First-principles data

Sc2Ru3Ga (space group R-3m, no. 166); r2SCAN meta-GGA; average QTAIM atomic volume of Sc: 11.2 Å³; average QTAIM atomic volume of Ru: 20.4 Å³; average QTAIM atomic volume of Ga: 14.9 Å³
Cu4Zn2Ga3 (space group C2/m, no. 12); r2SCAN meta-GGA; average QTAIM atomic volume of Cu: 13.8 Å³; average QTAIM atomic volume of Zn: 13.4 Å³; average QTAIM atomic volume of Ga: 15.5 Å³
Y2Ni6B (space group Fm-3m, no. 225); r2SCAN meta-GGA; average QTAIM atomic volume of Y: 13.0 Å³; average QTAIM atomic volume of Ni: 13.8 Å³; average QTAIM atomic volume of B: 8.6 Å³
cubic double perovskite La2CoFeO6; r²SCAN+U; average QTAIM atomic volume of La: 17.3 Å³; average QTAIM atomic volume of Co: 6.7 Å³; average QTAIM atomic volume of Fe: 6.7 Å³; average QTAIM atomic volume of O: 11.0 Å³
RbAg5S3 (space group P-62c); r2SCAN meta-GGA; average QTAIM atomic volume of Rb: 26.5 Å³; average QTAIM atomic volume of Ag: 21.5 Å³; average QTAIM atomic volume of S: 26.1 Å³
YCo2Si2 (space group I4/mmm, no. 139); r2SCAN meta-GGA; average QTAIM atomic volume of Y: 14.0 Å³; average QTAIM atomic volume of Co: 13.8 Å³; average QTAIM atomic volume of Si: 15.2 Å³
Sr2Fe(BO3)2 (space group C2/m, no. 12); r²SCAN+U; average QTAIM atomic volume of Sr: 15.8 Å³; average QTAIM atomic volume of Fe: 9.6 Å³; average QTAIM atomic volume of B: 1.6 Å³; average QTAIM atomic volume of O: 13.9 Å³
HfPtSi (space group Pnma); r2SCAN meta-GGA; average QTAIM atomic volume of Hf: 13.2 Å³; average QTAIM atomic volume of Pt: 20.8 Å³; average QTAIM atomic volume of Si: 14.0 Å³
YRh2B (space group Cmcm, no. 63); r2SCAN meta-GGA; average QTAIM atomic volume of Y: 14.1 Å³; average QTAIM atomic volume of Rh: 19.3 Å³; average QTAIM atomic volume of B: 8.1 Å³
potassium metaborate (KBO2) (space group R-3c, no. 167); r2SCAN meta-GGA; average QTAIM atomic volume of K: 19.0 Å³; average QTAIM atomic volume of B: 1.8 Å³; average QTAIM atomic volume of O: 18.0 Å³
Ag2NiSnF8 (space group P2/m, no. 10); r²SCAN+U; average QTAIM atomic volume of Ag: 19.6 Å³; average QTAIM atomic volume of Ni: 9.6 Å³; average QTAIM atomic volume of Sn: 9.5 Å³; average QTAIM atomic volume of F: 15.1 Å³
Zr3Al3Si2 (space group P-62m, no. 189); r2SCAN meta-GGA; average QTAIM atomic volume of Zr: 15.5 Å³; average QTAIM atomic volume of Al: 15.5 Å³; average QTAIM atomic volume of Si: 24.5 Å³